| Crystal | System | Theory | Remark | Longest pseudocubic lattice parameter [Å] |
|---|---|---|---|---|
| strontium-doped Hf0.75Zr0.25O2, monoclinic P21/c polymorph, 6.25% cation-site substitution, 3.12% of O sites vacant as compensation | stress-free, Hf23Zr7Sr2O62 SQS supercell, one configuration | DFT-LDA | not checked against measurements | 5.235 |